Simulation summary

r2SCAN+rVV10 gives hexagonal Ba2AcAu3Si3 (P-6m2) a transport spin polarisation Pt (negative for minority spin) of 0.0 %, an rms Fermi velocity of 5.18 10⁵ m/s, a smallest principal value of the plasma frequency tensor of 0.63 eV, a resistivity scaling figure of merit ρ0 × λ of 21.8 10⁻¹⁶ Ω m², a ρ0λ along the optimal transport axis of 14.9 10⁻¹⁶ Ω m² and a worst-axis ρλ product of 310.5 10⁻¹⁶ Ω m². PBEsol gives Sc3Ru (I-42m) a transport spin polarisation Pt (negative for minority spin) of 0.0 %. PBEsol predicts that ThC2 (P3121) has a transport spin polarisation Pt (negative for minority spin) of 0.0 % and a plasma frequency anisotropy (ωp,max − ωp,min) of 3.43 eV. r2SCAN+rVV10 predicts that orthorhombic BaPr4Pt5 (Cmcm) has a transport spin polarisation Pt (negative for minority spin) of 0.0 %, an rms Fermi velocity of 5.15 10⁵ m/s, a smallest principal value of the plasma frequency tensor of 1.91 eV, a resistivity scaling figure of merit ρ0 × λ of 16.8 10⁻¹⁶ Ω m², a ρ0λ along the optimal transport axis of 11.4 10⁻¹⁶ Ω m² and a worst-axis ρλ product of 62.0 10⁻¹⁶ Ω m². r2SCAN+rVV10 predicts that K3Pt2H8 (P4/mmm) has a transport spin polarisation Pt (negative for minority spin) of 0.0 %, an rms Fermi velocity of 12.14 10⁵ m/s, a smallest principal value of the plasma frequency tensor of 0.18 eV, a resistivity scaling figure of merit ρ0 × λ of 65.2 10⁻¹⁶ Ω m², a ρ0λ along the optimal transport axis of 21.8 10⁻¹⁶ Ω m² and a maximum Drude plasma frequency of 5.22 eV. r2SCAN gives C15 LaPt2 a transport spin polarisation Pt (negative for minority spin) of 0.0 %, a smallest principal value of the plasma frequency tensor of 3.14 eV, an ωp (maximum over directions) of 3.14 eV, a resistivity scaling figure of merit ρ0 × λ of 25.5 10⁻¹⁶ Ω m², a ρ0λ along the optimal transport axis of 25.5 10⁻¹⁶ Ω m² and a worst-axis ρλ product of 25.5 10⁻¹⁶ Ω m². r2SCAN+D4 gives monoclinic TiTaSe4 (P2/m) a transport spin polarisation Pt (negative for minority spin) of 0.0 %, an rms Fermi velocity of 5.15 10⁵ m/s, a smallest principal value of the plasma frequency tensor of 1.09 eV, an ωp (maximum over directions) of 4.33 eV, a resistivity scaling figure of merit ρ0 × λ of 22.2 10⁻¹⁶ Ω m² and a ρ0λ along the optimal transport axis of 14.1 10⁻¹⁶ Ω m². r2SCAN predicts that tetragonal NaLaNi3As3O (P4/nmm) has a transport spin polarisation Pt (negative for minority spin) of 0.0 %, a smallest principal value of the plasma frequency tensor of 0.22 eV, an ωp (maximum over directions) of 4.65 eV, a resistivity scaling figure of merit ρ0 × λ of 15.4 10⁻¹⁶ Ω m², a ρ0λ along the optimal transport axis of 10.3 10⁻¹⁶ Ω m² and an rms Fermi velocity of 4.29 10⁵ m/s. r2SCAN gives orthorhombic TaPt3 (Pmmn) a transport spin polarisation Pt (negative for minority spin) of 0.0 %, a smallest principal value of the plasma frequency tensor of 2.73 eV, an ωp (maximum over directions) of 4.32 eV, a resistivity scaling figure of merit ρ0 × λ of 16.0 10⁻¹⁶ Ω m², a ρ0λ along the optimal transport axis of 12.8 10⁻¹⁶ Ω m² and a worst-axis ρλ product of 29.5 10⁻¹⁶ Ω m². r2SCAN predicts that NiBi2 (C2/m) has a transport spin polarisation Pt (negative for minority spin) of 0.0 %, a smallest principal value of the plasma frequency tensor of 3.27 eV, an ωp (maximum over directions) of 4.74 eV, a resistivity scaling figure of merit ρ0 × λ of 18.2 10⁻¹⁶ Ω m², a ρ0λ along the optimal transport axis of 12.9 10⁻¹⁶ Ω m² and a worst-axis ρλ product of 27.7 10⁻¹⁶ Ω m². r2SCAN+rVV10 predicts that tetragonal NdPd2As2 (I4/mmm) has a transport spin polarisation Pt (negative for minority spin) of 0.0 %, an rms Fermi velocity of 6.90 10⁵ m/s, a smallest principal value of the plasma frequency tensor of 4.12 eV, a resistivity scaling figure of merit ρ0 × λ of 17.9 10⁻¹⁶ Ω m², a ρ0λ along the optimal transport axis of 14.0 10⁻¹⁶ Ω m² and a worst-axis ρλ product of 20.8 10⁻¹⁶ Ω m². r2SCAN gives Th3Cd2C (Pmmm) a transport spin polarisation Pt (negative for minority spin) of 0.0 %, a smallest principal value of the plasma frequency tensor of 2.47 eV, an ωp (maximum over directions) of 3.84 eV, a resistivity scaling figure of merit ρ0 × λ of 19.3 10⁻¹⁶ Ω m², a ρ0λ along the optimal transport axis of 13.1 10⁻¹⁶ Ω m² and a worst-axis ρλ product of 26.5 10⁻¹⁶ Ω m². r2SCAN+rVV10 predicts that Hf2In5C (R-3m) has a transport spin polarisation Pt (negative for minority spin) of 0.0 %, an rms Fermi velocity of 8.06 10⁵ m/s, a smallest principal value of the plasma frequency tensor of 2.59 eV, a resistivity scaling figure of merit ρ0 × λ of 16.3 10⁻¹⁶ Ω m², a ρ0λ along the optimal transport axis of 12.0 10⁻¹⁶ Ω m² and a worst-axis ρλ product of 58.0 10⁻¹⁶ Ω m². r2SCAN predicts that cubic KAg6BiO8 (Pm-3) has a transport spin polarisation Pt (negative for minority spin) of 0.0 %, a smallest principal value of the plasma frequency tensor of 2.81 eV, an ωp (maximum over directions) of 2.81 eV, a resistivity scaling figure of merit ρ0 × λ of 20.7 10⁻¹⁶ Ω m², a ρ0λ along the optimal transport axis of 20.7 10⁻¹⁶ Ω m² and a worst-axis ρλ product of 20.7 10⁻¹⁶ Ω m². r2SCAN gives tetragonal Ba3Ni2As2H4 (I4/mmm) a transport spin polarisation Pt (negative for minority spin) of 0.0 %, a smallest principal value of the plasma frequency tensor of 0.16 eV, an ωp (maximum over directions) of 3.68 eV, a resistivity scaling figure of merit ρ0 × λ of 26.8 10⁻¹⁶ Ω m², a ρ0λ along the optimal transport axis of 17.9 10⁻¹⁶ Ω m² and an rms Fermi velocity of 4.81 10⁵ m/s. r2SCAN predicts that cubic LiAu2Al (Fm-3m) has a transport spin polarisation Pt (negative for minority spin) of 0.0 %, a smallest principal value of the plasma frequency tensor of 8.77 eV, an ωp (maximum over directions) of 8.77 eV, a resistivity scaling figure of merit ρ0 × λ of 8.9 10⁻¹⁶ Ω m², a ρ0λ along the optimal transport axis of 8.9 10⁻¹⁶ Ω m² and a worst-axis ρλ product of 8.9 10⁻¹⁶ Ω m².